{"formula": "actinium(III) iodide (AcI₃)", "sg": "No. 176", "case": "(10-10) facet", "xc": "r²SCAN", "E_vac − E_VBM [eV]": 6.68}
{"formula": "barium strontium carbide Ba₂Sr₄C₉", "sg": "No. 12", "xc": "HSE", "computed smallest valence-to-conduction band separation at the same k-point [eV]": 0.90, "computed SOC-corrected band gap [eV]": 0.90}
{"formula": "lanthanum yttrium hafnium nitride La₂Y₅Hf₆N₁₅", "sg": "No. 8", "xc": "r²SCAN", "volume [Å³/atom]": 13.8}
{"formula": "niobium triselenide (NbSe₃)", "sg": "No. 11", "xc": "r2SCAN+rVV10", "shear elastic modulus [GPa]": 27, "Young modulus [GPa]": 68, "measured": "Young's modulus 250 GPa (298 K, along chain axis, vibrating reed)"}
{"formula": "ZnH4As2O8", "sg": "I-42d", "xc": "r²SCAN", "volume [Å³/atom]": 13.0}
{"formula": "gallium aluminum arsenide GaAl₂As₃", "sg": "No. 9", "xc": "r2SCAN+rVV10", "ΔHf [eV atom⁻¹]": -0.55}
{"formula": "Ni6IrAl6Si2", "sg": "R3m", "xc": "r²SCAN", "mass density [g/cc]": 6.83, "energy relative to competing phases [meV/atom]": 34, "cohesive energy [eV atom⁻¹]": 5.03, "D(EF) [per eV per atom]": 0.39}
{"formula": "In₃₁CuP₃₁I", "sg": "No. 160", "xc": "r2SCAN+rVV10", "bulk modulus [GPa]": 69}
{"formula": "CsSc2W6Si6N18", "sg": "Amm2", "xc": "r²SCAN", "volume [Å³/atom]": 12.5}
{"formula": "Cu2Si7O15", "sg": "P21", "xc": "HSEsol", "computed smallest valence-to-conduction band separation at the same k-point [eV]": 3.36, "mass density [g/cc]": 3.07, "energy relative to competing phases [meV/atom]": 32}
{"formula": "Tm₄Si₂O₇S₃", "sg": "No. 141", "xc": "HSE", "remark": "4f levels left out", "computed smallest valence-to-conduction band separation at the same k-point [eV]": 3.65}
{"formula": "PdRb₂Cs₂Te₂Cl₂", "sg": "No. 63", "xc": "r2SCAN+rVV10", "shear elastic modulus [GPa]": 11, "Young modulus [GPa]": 28}
{"formula": "Al₁₆Gd₁₂Si₃O₄₈", "sg": "No. 146", "xc": "r²SCAN", "remark": "the magnetic order is undecided", "maximum local magnetic moment [μ_B]": 6.87, "Js [T]": 0.18, "energetic preference for ferromagnetism over the lowest-lying alternative ordering [meV per magnetic atom]": -1}
{"formula": "Ta5Au4C3", "sg": "R-3m", "case": "(0001) surface", "xc": "r²SCAN", "r2SCAN-calculated energy of nondissociative adsorption of H₂O [eV]": -0.30}
{"formula": "Sr3Yb2As3", "sg": "P63/mcm", "xc": "r2SCAN+rVV10", "bulk modulus [GPa]": 45}
{"formula": "Ir₅Ga₄SiO₂₀", "sg": "No. 65", "xc": "r²SCAN", "bulk modulus [GPa]": 234}